First-principles data

NMe2Pr adsorbed on α-cristobalite SiO2(101) with 4.9 single silanols per nm², molecular adsorption, coverage 0.61 nm⁻²; HSE06-D3//r²SCAN+rVV10 (remark: the same calculation in r2SCAN+rVV10 missed its lab check); E_ads (negative for stable adsorption): -0.98 eV
HF on clean InP(110), molecular adsorption, coverage 0.68 nm⁻²; HSE06-D3//r²SCAN+rVV10 (remark: the same calculation in r2SCAN+rVV10 missed its lab check); E_ads (negative for stable adsorption): -0.59 eV
Si2H6 on clean NiAl(110), molecular adsorption, coverage 1.08 nm⁻²; rev-vdW-DF2 (remark: the same calculation in r2SCAN+rVV10 missed its lab check; partly dissociated, with a bond stretched by over 18%); E_ads (negative for stable adsorption): -1.86 eV
AlH3(N(CH3)3) adsorbed on Al/Sc-terminated Al3Sc(111); RPBE//rev-vdW-DF2 (remark: the same calculation in rev-vdW-DF2 missed its lab check; some starts fell apart, so it may be short-lived); adsorption energy (negative values indicate binding): -0.69 eV; formation energy (reference phases: Al(s), CH4(g), NH3(g), H2(g)): 2.68 eV